First-principles data

* interstitial H near the interface of nitrided SiO2 on the polar faces of 4H-SiC, 1.5 Å into the amorphous SiO2 from interface 1, the Si face, (0001), of 4H-SiC against nitrided SiO2, bonded to 1 C at charge +2, bonded to 1 C at charge -1: HSE06 (remark: one site in one model; includes a wider rearrangement of the stack; not converged with the cell's size; this method missed its lab check) E_opt(+1 → 0) above EV of 4H-SiC 2.31 eV, relaxation energy after the vertical transition from charge +1 to 0 0.74 eV, E_opt(0 → +1) above EV of 4H-SiC 0.64 eV, relaxation energy after the vertical transition from charge 0 to +1 0.93 eV, configuration-coordinate difference ΔQ between the +1 and 0 charge states 1.8 amu^½ Å